Ag2KPTe4 (I-42m, no. 121) by optPBE-vdW → formation energy -0.2 eV/atom